tetragonal TiSrO3, Tc substituting for Ti, charge +2, spin 1/2, about C1 symmetry, nucleus: Ti with 6 O at 1.89 to 2.01 Å, 3.94 Å from the atom with the most spin by r²SCAN on HSE06 geometries (remark: not checked against measurements; some of the distortion may be the host's own) -> quadrupole coupling eQVzz/h of ⁴⁷Ti 11.5 MHz
Σ9 (221) symmetric tilt grain boundary about the [1-10] axis in CsCl-type NiAl with Mn in place of Al, 1.35 solute atoms per nm² by LDA + Landauer transport (remark: the same calculation in r2SCAN missed its lab check on pure metals' clean boundaries; a lower structure may exist; what a magnetic solute adds depends strongly on the functional; may not be converged) -> specific resistance of one spin channel alone (spin up) 2.13 fΩ m², specific resistance of one spin channel alone (spin down) 2.17 fΩ m²
H2* → 2 H* on Si-terminated CoSi2(111) at 9.9 Cl nm⁻² precoverage, 1.12 nm² cell by rev-vdW-DF2 (remark: this method missed its lab check on clean surfaces' barriers; the surface itself rearranges; the layer rearranges into a lower form than its reference; the layer has a lower arrangement that the search missed; the barrier may be too high, as the path starts above the reactants' lowest state; counts from the reactant's rearranged layer; the top may be too high, as its layer is in a higher form than the reactant's; may include a further rebuilding of the surface; DFT didn't follow the whole path) -> activation barrier from the adsorbed reactant 1.53 eV
Pd(100) + 6.6 Cl/nm² (adsorbed on the bare surface), removal of one surface atom as PdCl2(g), 1.21 nm² cell by rev-vdW-DF2//r²SCAN+rVV10 (remark: not checked against measurements; an upper bound; its electronic state is in doubt; r2SCAN+rVV10's magnetism here may be an artefact) -> removal energy (at the easiest site found, with any ligands taken from the surface) 3.94 eV